Crystal & Space group & Case & Functional & Remark & Formation enthalpy [eV] \\
\hline
Ag6InSb & P4/mmm & neutral In self-interstitial, relative to the pure elements, supercell of 32 atoms & PBEsol & - & 2.19 \\
Y6Si2SbTe3 & P-1 & neutral Sb-on-Si antisite, 36-atom cell, from the pure elements & PET-OMAD-S (machine-learned potential) & - & -0.79 \\
SrInGeH & P3m1 & neutral vacant In site, relative to the pure elements, supercell of 36 atoms & PBEsol & doubtful & 2.12 \\
KScSe2 & R-3m & neutral Se self-interstitial, relative to the pure elements, supercell of 28 atoms & r²SCAN & - & 1.95 \\
La2Mn3RhP4 & P-4m2 & neutral Rh antisite on the Mn site (site 3 of 3), relative to the pure elements, supercell of 30 atoms & MACE-MPA-0 (machine-learned potential) & - & -0.30 \\
NiAs-type AlP & - & neutral P antisite on the Al site, in the phosphorus-rich limit, using a cell of 72 atoms & HSE06 & doubtful: it includes the strain energy of another functional's geometry & 0.87 \\
CaMg2S3 & Immm & neutral vacant Ca site, relative to the pure elements, supercell of 30 atoms & r²SCAN+rVV10 & - & 7.69 \\
PtNi3 & Cmmm & neutral H at an interstitial site, in the nickel-rich limit, using a cell of 32 atoms & r²SCAN+rVV10 & doubtful: it includes the strain energy of another functional's geometry & 0.42 \\
SrPd6Si4 & P-6m2 & neutral vacant Pd site (11-fold site), relative to the pure elements, supercell of 33 atoms & HSE06 & doubtful: it includes the strain energy of another functional's geometry & 2.38 \\
Cd8Se5Te3 & P3m1 & neutral vacant Te site (site 1 of 3), relative to the pure elements, supercell of 48 atoms & PBEsol & - & 2.22 \\
LiAgBi2Se4 & P2/m & neutral Bi vacancy (site 2 of 2), 32-atom cell, from the pure elements & PBEsol & - & 2.37 \\
Ir2CoAl4 & R-3m & neutral vacant Al site (11-fold site), relative to the pure elements, supercell of 28 atoms & r²SCAN+rVV10 & - & 3.88 \\